trigonal Al₄SSe₂Te [P3m1], neutral Te vacancy (V_Te), supercell size: 32 atoms, reference: pure elements by SevenNet-l3i5+D3(BJ) (machine-learned potential) => formation enthalpy 1.5 eV
Sb2As2Se3Te3 [Cm], neutral Te vacancy (site 2 of 3), 30-atom cell, from the pure elements by revTPSS (remark: doubtful: it includes the strain energy of another functional's geometry) => formation enthalpy 1.1 eV
orthorhombic N₃PTi [Amm2], neutral N vacancy (V_N) (next to 1 P), supercell size: 30 atoms, reference: pure elements by MACE-MPA-0 (machine-learned potential) => formation enthalpy 1.8 eV
orthorhombic O₆Si₂Ti [C222], neutral O vacancy (V_O) (next to 2 Si), supercell size: 36 atoms, reference: pure elements by DFT-LDA (remark: doubtful: it includes the strain energy of another functional's geometry) => formation enthalpy 6.2 eV
cubic elemental ruthenium (Ru) [Fm-3m], neutral interstitial H (Hᵢ), supercell size: 27 atoms, reference: pure elements by RPBE (remark: doubtful: it includes the strain energy of another functional's geometry) => formation enthalpy 0.4 eV
hexagonal Se₈TaW₃ [P-6m2], neutral W vacancy (V_W) (site 1 of 2), supercell size: 36 atoms, reference: pure elements by rev-vdW-DF2 (remark: doubtful: it includes the strain energy of another functional's geometry) => formation enthalpy 4.6 eV
Hf5C2N3 [C2/m], neutral C vacancy, 30-atom cell, from the pure elements by MACE-MPA-0 (machine-learned potential) => formation enthalpy 2.0 eV
rhombohedral ordered Al₁.₅In₀.₅O₃ [R3], neutral interstitial Al (Alᵢ), supercell size: 40 atoms, reference: pure elements by RPBE (remark: doubtful: it includes the strain energy of another functional's geometry) => formation enthalpy 6.5 eV